Calculated properties

| Formula | Symmetry | Case | Functional | Remark | Result | observed |
|---|---|---|---|---|---|---|
| Nb7Ti | I4/mmm | - | hybrid DFT (HSE06) | doubtful: the k-mesh, or the interpolation on it, may be too coarse | shear modulus (Hill average) 24.78 GPa; Young's modulus (Hill average) 70.92 GPa; elastic constant C11 206.6 GPa; elastic constant C12 168.9 GPa; elastic constant C44 12.01 GPa | - |
| Ga2AlAs2Sb | P3m1, no. 156 | - | DFT (PBEsol) | - | shear modulus (Hill average) 33.80 GPa; Young's modulus (Hill average) 85.97 GPa; elastic constant C11 110.5 GPa; elastic constant C12 44.30 GPa; elastic constant C13 30.63 GPa; elastic constant C33 133.3 GPa | - |
| Ta3W2Mo3 | Imm2, no. 44 | - | EAM (force field) | - | shear modulus (Hill average) 103.9 GPa; Young's modulus (Hill average) 273.2 GPa; Poisson's ratio (Hill average) 0.315; longitudinal speed of sound in a polycrystal 5.051 km/s; transverse speed of sound in a polycrystal 2.627 km/s; elastic Debye temperature 343.6 K | - |
| CaMoSe4 | I41/a | - | PET-MAD-S 1.6 (machine-learned potential) | - | shear modulus (Hill average) 13.64 GPa; Young's modulus (Hill average) 36.52 GPa; elastic constant C11 62.86 GPa; elastic constant C12 29.41 GPa; elastic constant C13 28.02 GPa; elastic constant C33 46.91 GPa | - |
| BiNi2GaO6 | R3, no. 146 | - | MACE-MPA-0 (machine-learned potential) | - | shear modulus (Hill average) 76.73 GPa; Young's modulus (Hill average) 200.9 GPa; elastic constant C11 290.7 GPa; elastic constant C12 131.7 GPa; elastic constant C13 117.9 GPa; elastic constant C33 264.4 GPa | - |
| K2NaP | P63/mmc, no. 194 | - | BLYP+D3(BJ) | - | shear modulus (Hill average) 14.92 GPa; Young's modulus (Hill average) 36.57 GPa; elastic constant C11 45.53 GPa; elastic constant C12 13.01 GPa; elastic constant C13 9.64 GPa | - |
| VCo5Ga6 | Immm | - | PET-OMat-S (machine-learned potential) | - | shear modulus (Hill average) 52.37 GPa; Young's modulus (Hill average) 141.5 GPa; Poisson's ratio (Hill average) 0.351; longitudinal speed of sound in a polycrystal 5.180 km/s; transverse speed of sound in a polycrystal 2.482 km/s; elastic Debye temperature 358.7 K | - |
| vanadium(III) nitride | I41md, no. 109 | - | DFT (PBEsol) | - | shear modulus (Hill average) 295.8 GPa; Young's modulus (Hill average) 698.4 GPa; elastic constant C11 832.6 GPa; elastic constant C12 151.9 GPa; elastic constant C13 153.8 GPa; elastic constant C33 703.3 GPa | VN (NaCl type, Fm-3m): shear modulus = 142 GPa; VN (cubic, Fm-3m): Young's modulus = 380 GPa (298 K) |
| Ti3N2O | C2/m | on the lattice of Ti3C2O | MACE-MPA-0 (machine-learned potential) | - | shear modulus (Hill average) 103.8 GPa; Young's modulus (Hill average) 264.4 GPa; Poisson's ratio (Hill average) 0.274; longitudinal speed of sound in a polycrystal 8.047 km/s; transverse speed of sound in a polycrystal 4.491 km/s; elastic Debye temperature 688.9 K | - |
| FePdS2 | P-6m2, no. 187 | on the lattice of VPdS2 | MACE-MPA-0 (machine-learned potential) | - | shear modulus (Hill average) 28.48 GPa; Young's modulus (Hill average) 73.29 GPa; elastic constant C11 65.81 GPa; elastic constant C12 32.39 GPa; elastic constant C13 37.20 GPa; elastic constant C33 249.2 GPa | - |
| Ru5Ni2Si4 | P3m1, no. 156 | - | PET-OMat-S (machine-learned potential) | - | shear modulus (Hill average) 51.85 GPa; Young's modulus (Hill average) 144.3 GPa; elastic constant C11 333.9 GPa; elastic constant C12 198.1 GPa; elastic constant C13 152.5 GPa; elastic constant C33 321.1 GPa | - |
| KLaSn2O6 | P4/mmm, no. 123 | - | MACE-MPA-0 (machine-learned potential) | - | shear modulus (Hill average) 81.99 GPa; Young's modulus (Hill average) 207.5 GPa; Poisson's ratio (Hill average) 0.266; longitudinal speed of sound in a polycrystal 6.464 km/s; transverse speed of sound in a polycrystal 3.652 km/s; elastic Debye temperature 504.0 K | - |
| MgAl2Nb6C3 | Cc, no. 9 | - | PET-MAD-S 1.6 (machine-learned potential) | - | shear modulus (Hill average) 97.62 GPa; Young's modulus (Hill average) 242.6 GPa; highest zone-centre vibration of the computed cell 648.9 cm⁻¹; energy relative to the Cm order with 67% unlike pairs 0.022 meV/atom; Poisson's ratio (Hill average) 0.242; longitudinal speed of sound in a polycrystal 6.784 km/s | - |
| Ti4GaSiC2 | P-6m2, no. 187 | - | PET-OMat-S (machine-learned potential) | - | shear modulus (Hill average) 105.4 GPa; Young's modulus (Hill average) 254.2 GPa; elastic constant C11 279.3 GPa; elastic constant C12 78.76 GPa; elastic constant C13 75.89 GPa; elastic constant C33 275.7 GPa | - |
| RhTi4Al5 | P4/mmm, no. 123 | - | PET-MAD-S 1.6 (machine-learned potential) | - | shear modulus (Hill average) 75.93 GPa; Young's modulus (Hill average) 188.9 GPa; elastic constant C11 237.4 GPa; elastic constant C12 49.96 GPa; elastic constant C13 91.30 GPa; elastic constant C33 169.8 GPa | - |
| ordered Sr0.75Ca0.25O | Pm-3m, no. 221 | - | DFT (r2SCAN) | - | shear modulus (Hill average) 64.19 GPa; Young's modulus (Hill average) 158.2 GPa; elastic constant C11 194.8 GPa; elastic constant C12 50.11 GPa; elastic constant C44 59.27 GPa | - |